Si(110) covered by HfSi | r2SCAN with HSE06 band edges (remark: this method failed its lab check) | electron injection barrier: 0.34 eV | hole injection barrier: 0.78 eV; vs experiment: HfSi on Si: Schottky barrier for electrons 0.53 eV (n-type Si)
cubic LaMg(111)/hexagonal V2AlC(0001) interface | r2SCAN+rVV10 | ideal work of separation (W_sep): 2.80 J m-2 | shortest film–substrate distance: 2.32 Å | contact potential across the interface: -2.32 eV